r2SCAN gives the Ag-Zn-In compound Ag$_{5}$Zn$_{2}$In$_{2}$ [#2] an interband ε2 (3 eV) of 6.5 and an interband ε2 (5 eV) of 2.7.

r2SCAN gives the Pt-Ga-Bi compound Pt$_{4}$GaBi$_{5}$ [#12] an interband ε2 (0.5 eV) of 73, an interband ε2 (0.75 eV) of 54, an interband ε2 (1 eV) of 39, an interband ε2 (1.25 eV) of 31, an interband ε2 (1.5 eV) of 31 and an interband ε2 (2 eV) of 22.

r2SCAN predicts that Ti6FeSb2 [P-62m] has an interband ε2 (3 eV) of 18 and an interband ε2 (5 eV) of 9.0.

r2SCAN predicts that the Zr-Bi compound Zr$_{5}$Bi [#65] has an interband ε2 (3 eV) of 16 and an interband ε2 (5 eV) of 8.9.